Computed values

a-Ga2O3, O atom (bonded to 3 Ga; 3.97 Å from the defect) (the higher in coupling of 2 such) at an O vacancy holding one H (charge -1; as H on metal; the missing O was bonded to 3 Ga; nearest metals Ga at 1.7 Å, Ga at 1.9 Å, Ga at 2.1 Å, Ga at 3.1 Å and Ga at 3.3 Å) by LAK on r2SCAN geometries (remark: such values missed their lab check; a learned potential made the glass; metals trap two of the electrons; includes a lasting rearrangement of the glass) => nuclear quadrupole coupling constant C_Q of ¹⁷O 5.34 MHz
α-cristobalite SiO2(101) with 4.9 single silanols per nm², reaction Al-O-H* + Sn(NMe2)4 → Al-O-Sn(NMe2)3* + HNMe2 (next cycle's ligand exchange; following O-H* + AlMe3 → O-AlMe2* + CH4 and then O-AlMe2* + H2O → O-AlMe(OH)* + CH4 and then O-AlMe(OH)* + H2O → O-Al(OH)2* + CH4; the grafted Al is bonded to one O and one OH of the surface), 1.63 nm² cell by HSE06-D3(BJ)//r2SCAN+rVV10 (remark: not checked against measurements; the starting surface has a lower form) => E(separated products) − E(separated reactants) -1.29 eV, E_rxn at the preferred site among those considered (non-interacting reactants to non-interacting products) -1.48 eV, energy change on going from infinitely separated reactants to surface-bound products, before any desorb -1.98 eV, gaseous product desorption energy 0.69 eV
clean (111) surface of copper, Cl atom (bonded to In, and to Cu of the surface; one of 3 alike) of intact adsorbed InCl3, adsorbed at an areal density of 1.14/nm² by r2SCAN on r2SCAN+rVV10 geometries (remark: at best metastable, as a reacted form is lower) => Cl Bader charge (ground state) -0.58 e, Q_Bader of Cl (final state, incl. core-hole charge) -0.01 e, ΔN_Bader of the adsorbate (core-hole state minus ground state, overestimates charge transfer) 0.64
O-deficient site (V_O) with added H close to the a-HfO2/a-Al2O3 interface, depth in a-Al2O3 = 0.1 Å, relative to interface 1 by r2SCAN (remark: one site in one model; a lower structure may be missing; the passivant doesn't stay bonded at the defect; binding against interstitial H probably comes from the glass's unlike sites, not an attraction; its depth differs with its charge; not checked against measurements) => H binding energy relative to interstitial H 4.6 Å into a-Al2O3, positive if bound, EF at midgap of a-HfO2 0.49 eV
gallium mononitride (GaN), arsenic-fluorine pair (As_N–F_N), overall spin moment 0 μB when the defect charge is +2, 1 μB when it is +1, metastable arrangement when it is +2 by HISS (remark: one charge is never the lowest (negative U); one vibration describes it poorly; such barriers missed their lab check, and real ones can be far lower) => Eb,p (classical, CC diagram, q = +1 before capture) 0.53 eV
O vacancy near the amorphous SiO2/β-Ga2O3(-201) interface, 1.7 Å into the β-Ga2O3 from interface 1, total charge +1, reaction: H in the O vacancy → the vacancy + H on a nearby anion by r2SCAN (remark: one path at one site in one model; not checked against measurements) => forward activation energy 1.56 eV, activation energy for the reverse reaction, Ea,r 1.55 eV, ΔE = E_final − E_initial 0.01 eV
Si(001) 2x1 (rest of the surface covered with H), reaction GeH3SiH3(g) → GeH2SiH3* + H* (dissociative adsorption) at the two atoms of one dimer (bare Si and bare Si), A_cell = 2.36 nm² by HSE06-D3(BJ)//r2SCAN+rVV10 (remark: r2SCAN+rVV10 missed its lab check on barriers) => E(TS) − E(adsorbed reactants) 0.21 eV, relative energy of the TS (separated reactants = 0) -0.47 eV, ΔE‡_rev 2.38 eV, largest energy rise from any state to any later state along the reaction coordinate 0.21 eV
H2O2 adsorbed on bare Cu2O(111), coverage 0.81 per nm², reacted: split into 2 × OH (on Cu), 1 O-O bond opened by RPBE-D3//r2SCAN+rVV10 (remark: other products may be lower) => reactive adsorption energy E_ads vs. gas-phase adsorbate (more negative = stronger binding) -2.88 eV